Computed values

Ba2 Cr2 O7 Sr1 (space group I4/mmm) by PBE+U -> largest on-site spin moment 2.090 μ_B
2H-VSe$_{2}$ (space group P6$_{3}$/mmc), cell parameters taken from TaSe$_{2}$ by r2SCAN+rVV10 -> largest on-site spin moment 1.180 μ_B